Computed values

tetragonal Tl5Se2Cl (P4/ncc, #130)
functional: HSE06
calculated lowest direct bandgap: 0.72 eV
calculated band gap including spin-orbit coupling: 0.56 eV